Computed values

Compound	System	Functional	Remark	Result
adsorbate-free monoclinic HfO2(-111)	one impact of a neutral 25 eV Ne atom, normal impact, in-plane distance from the aim point 0.80 Å for O (depth 1.2 Å) and 1.59 Å for Hf (depth 1.2 Å), sample at 0 K, depths referenced to the topmost host atom, negative outward	r²SCAN molecular dynamics	one trajectory, not a mean	potential energy change at 0.8 fs -0.02 eV; potential energy change at 5 fs -0.02 eV; potential energy change at 9.2 fs 0.18 eV; potential energy change at 13.5 fs 2.01 eV; potential energy change at 18.3 fs 9.77 eV; potential energy change at 19.4 fs 10.71 eV
bare Si(100), with buckled dimers (p(2×2))	one impact of a neutral 50 eV Xe atom, incident along the normal, aimed at a point 0.1 Å from the highest Si atom, on a line that passes 0.10 Å from Si at the top and 1.82 Å from Si 1.4 Å below the top, slab at 0 K, depths below the host's highest atom, negative above it	r²SCAN molecular dynamics	one trajectory, not a mean	potential energy change at 42.3 fs 6.07 eV; potential energy change at 54 fs 7.99 eV; potential energy change at 111.3 fs 27.21 eV; potential energy change at 228.4 fs 31.75 eV; potential energy change at 354.4 fs 27.93 eV; potential energy change at 522.4 fs 23.43 eV